Computed values

According to harmonic transition-state theory on r2SCAN+rVV10//rev-vdW-DF2, the reaction AlH(iPr-amd)* → AlH* + iPr-amd* on Cu(111) (iPr-amd: N,N'-diisopropylacetamidinate) (remark: the same calculation in rev-vdW-DF2 missed its lab check on barriers; DFT didn't follow the whole path) has a log10 k_fwd (s⁻¹) at 200 °C of -4.6, a log10 k_fwd (s⁻¹) at 300 °C of -1.7, a log10 k_fwd (s⁻¹) at 400 °C of 0.4 and a 300 °C reverse rate constant per site at unit coverages, log10(k/s⁻¹) of 11.4.
According to harmonic transition-state theory on optB88-vdW//rev-vdW-DF2, the reaction Ru(cymene)(chd)* → Ru(cyclo[C(CH(CH3)2)CHCHC(CH2)CHCH])(chd)* + H* on Ru(0001) precovered with 5.7 NH per nm² (1.59 nm² cell, chd: 1,3-cyclohexadiene, cymene: p-cymene) (remark: the same calculation in rev-vdW-DF2 missed its lab check on clean surfaces' barriers; may be too fast, as any rise to the separated fragments isn't counted) has a log10 k_fwd (s⁻¹) at 200 °C of 3.5, a log10 k_fwd (s⁻¹) at 300 °C of 4.9 and a log10 k_fwd (s⁻¹) at 400 °C of 6.0.
According to harmonic transition-state theory on RPBE//rev-vdW-DF2, the dissociation step Mo(NH2)(HI)(ad) → Mo(NH2)(ad) + HI(ad) on β-Mo2N(001) with mixed Mo/N termination has a log10 k_fwd (s⁻¹) at 200 °C of 7.7, a log10 k_fwd (s⁻¹) at 300 °C of 8.6, a log10 k_fwd (s⁻¹) at 400 °C of 9.2 and a 300 °C reverse rate constant per site at unit coverages, log10(k/s⁻¹) of 12.3.
According to harmonic transition-state theory on rev-vdW-DF2, the reaction MoH2(Cp)* → MoH(Cp)* + H* on Mo(111) (remark: this method missed its lab check on barriers) has a log10 k_fwd (s⁻¹) at 200 °C of 12.0, a log10 k_fwd (s⁻¹) at 300 °C of 12.2, a log10 k_fwd (s⁻¹) at 400 °C of 12.4 and a 300 °C reverse rate constant per site at unit coverages, log10(k/s⁻¹) of 10.7.